formula	symmetry	method	density of states N(E) averaged over approximately EF ± 0.4 eV [states/eV per atom]
H2TiZr	Pm, No. 6	DFT-PBE	0.640